At the a mean-field microkinetic model on r2SCAN+rVV10//rev-vdW-DF2 (worse than guessing on published processes) level, thermal ALD of CoSi2 on Si-terminated CoSi2(111) from Co(acac)3, then Si3H8 (doses: 10 Pa for 2 s then 100 Pa for 10 s, with 5 s purges, acac: acetylacetonate) (remark: this model missed its lab check; growth from the precursor alone may be false; the model has no sink for the precursor's carbon, so any that stays limits growth; no growth of CoSi2, with solid C favoured; that may be false, as this functional puts deposition too far uphill) shows a net Co growth per cycle (200 °C) of 0.00 atoms/nm², a net Si growth per cycle (200 °C) of 0.00 atoms/nm², a net Co growth per cycle (300 °C) of 0.00 atoms/nm², a net Si growth per cycle (300 °C) of 0.00 atoms/nm², a net Co growth per cycle (400 °C) of 0.00 atoms/nm² and a net Si growth per cycle (400 °C) of 0.00 atoms/nm².
According to a mean-field microkinetic model on optB88-vdW//rev-vdW-DF2 (worse than guessing on published processes), thermal ALD of CoSi on Co/Si-terminated CoSi(100) from Co(CO)3(NO), then SiH3N(CH3)2 (doses: 10 Pa for 2 s then 100 Pa for 10 s, with 5 s purges) (remark: this model missed its lab check; growth from the precursor alone may be false; the model has no sink for the precursor's carbon, so any that stays limits growth; saturation is unsure, as dense layers rebuild the surface; unlimited, CVD-like growth from an endless supply of gas, off the film's composition, with solid SiO2 favoured; the precursor alone deposits more if its residues can form a compound) has a net Co growth per cycle (400 °C) of 0.26 atoms/nm² and a net Si growth per cycle (400 °C) of 0.51 atoms/nm².